compound	space group	case	functional	remark	result	experimental value
Ge$_2$TeS	-	two-dimensional crystal	DFT (LDA)	-	electron affinity 3.5 eV	-
GeSi3	P3m1	-	DFT (LDA)	-	calculated widest gap near the Fermi level 0.492 eV; calculated gap between filled and empty levels 0.492 eV	-
TiMoSSe$_3$	P3m1	neutral V$_\text{Se}$ center (site 5 of 6), 36-atom simulation cell, with respect to the elemental phases	PET-MAD-S 1.6 (machine-learned potential)	doubtful: it includes the strain energy of another functional's geometry	formation energy 2.6 eV	-
Mo$_3$S$_4$Te$_2$	-	neutral V$_\text{S}$ center (site 3 of 4) in a sheet, 27 atoms/cell	DFT (PBEsol)	doubtful	electron affinity 4.0 eV	-
WSe$_2$	-	two-dimensional crystal	DFT (PBEsol)	-	electron affinity 3.5 eV	-
Ta2O5	Cmmm	(010) surface, 6.6 Å film	PBE0@PBE	-	calculated band gap 4.4 eV	bulk Ta2O5 (phase not stated): band gap = 3.9 eV
GeSiCSn	P3m1	neutral Sn$_\text{Ge}$ center, 36 atoms/cell	DFT (PBEsol)	-	mean outward shift of the defect site's first shell of neighbours 0.109 Å; largest shift of a host atom 0.147 Å	-
Pd	Fm$\bar{3}$m	(111) surface plane, t$_{film}$ = 15.9 Å	DFT (PBEsol)	doubtful: it includes the strain energy of another functional's geometry	surface energy 1.7 J/m2	Pd (fcc, Fm-3m): mean surface energy = 2.1 J/m²
InAlN2	P3m1	(11-20) surface, 5.0 Å film	HSE06@PBE	-	calculated band gap 1.8 eV	Al0.5In0.5N (alloy, wurtzite, P63mc): optical gap = 2.56 eV (film, sputtered on sapphire, degenerate n-type 10^20-10^21 cm-3, Burstein-Moss shifted)
Mg3CdZn2O6	Cm	neutral Zn vacancy (site 1 of 2), 36-atom cell, from the pure elements	PBEsol+D3(BJ)	doubtful: it includes the strain energy of another functional's geometry	formation energy 6.3 eV	-
WMoS$_3$Se	Cm	two-dimensional crystal, 1-layer	PBE+D3(BJ)	-	hole mass (harmonic mean over directions) 0.524 m_e	-
D019 Ti$_3$In	P6$_3$/mmc	(0001) surface plane, t$_{film}$ = 4.7 Å	DFT (PBE)	-	work function 4.2 eV	-
MoTaS2Se2	P3m1	P substituting for S (next to 3 Ta), 1 in 8	PBE+D3(BJ)	-	lattice constant a 3.292 Å; lattice constant c 12.32 Å; mean distance from the doped site to its 3 nearest neighbours 2.440 Å; change in volume per atom -0.040 %	-
delafossite AgAlO$_2$	R$\bar{3}$m	(11$\bar{2}$0) surface plane, t$_{film}$ = 4.3 Å	DFT (LDA)	-	ionization potential 5.6 eV	-
BiSbSe$_3$	C2/m	two-dimensional crystal, 1-layer	revPBE+D3(BJ)	-	hole mass (harmonic mean over directions) 0.674 m_e	-
tetragonal WO$_3$	P4/ncc	(100) surface plane, t$_{film}$ = 10.5 Å	DFT (PBEsol)	-	calculated band gap 1.5 eV	bulk WO3 (P21/c): band gap = 2.75 eV
In$_2$Ga$_3$P$_5$	Imm2	-	WC	-	calculated band gap 0.8 eV	Ga0.6In0.4P (alloy, F-43m): band gap = 1.85 eV (approximate, 30-35 nm film made by In ion implantation into GaP(111) and annealing)
Si3C2Ge	Pmm2	-	DFT (PBEsol)	-	lattice constant a 3.088 Å; lattice constant b 10.58 Å; lattice constant c 4.804 Å	-
chalcopyrite CuGaSe$_2$	I$\bar{4}$2d	(110) surface plane, t$_{film}$ = 5.9 Å	DFT (LDA)	-	ionization potential 5.5 eV	-
Sn3Si5	Cm	-	DFT (r2SCAN)	-	density 4.098 g/cm³; mean distance to the nearest neighbour 2.475 Å; lattice constant a 15.48 Å; lattice constant b 4.097 Å; lattice constant c 7.137 Å; β of the conventional cell 117.3 °	-
TaNb$_2$P$_3$	P$\bar{6}$m2	-	DFT (r2SCAN)	-	density of states within about 0.2 eV of the Fermi level 0.181 states/eV per atom	-
cubic Rb$_3$Bi	-	-	DFT (r2SCAN)	-	formation energy -0.5 eV/atom	-
LaAuAl$_3$	I4mm	-	vdW-DF-cx	-	density of states within about 0.2 eV of the Fermi level 0.255 states/eV per atom	-
GeC	P$\bar{6}$m2	two-dimensional crystal, 1-layer	rev-vdW-DF2	-	ionization potential 5.0 eV	-
rutile VO2	P42/mnm	(001) surface, 5.7 Å film	DFT (PBE)	-	surface energy 1.0 J/m2	-
ordered In0.5Ga0.5AlO3	Cm	-	PBE+D3	doubtful: it includes the strain energy of another functional's geometry	energy of mixing from GaAlO3 and InAlO3 in the Cm structure 65.78 meV/atom	-
CdI2-type HfSe$_2$	-	two-dimensional crystal, thickness of 3 layers	PBE+D3(BJ)	-	electron affinity 5.1 eV	-
Ta$_2$AsP	Imm2	Se$_\text{P}$ center, Se doping level: 11.1%	DFT (PBE)	-	lattice constant a 3.387 Å; lattice constant b 3.429 Å; lattice constant c 11.61 Å; mean distance from the doped site to its 6 nearest neighbours 2.618 Å; change in volume per atom 0.584 %	-
ZrGeTe	P4/nmm	(100) surface, 5.8 Å film	HSE06+D3(BJ)	doubtful: the step to a band edge, which was taken from another method's bands, may not hold here	work function 4.4 eV	-
W$_3$Ge$_2$Si$_4$	Fmm2	-	vdW-DF	-	density of states within about 0.4 eV of the Fermi level 0.181 states/eV per atom	-
PtGe$_2$	Pnnm	(100) surface plane, t$_{film}$ = 11.5 Å	DFT (PBE)	-	work function 4.7 eV	-
InAl$_3$N$_4$	P3m1	(11$\bar{2}$0) surface plane, t$_{film}$ = 6.4 Å	DFT (r2SCAN)	-	surface energy 1.9 J/m2	-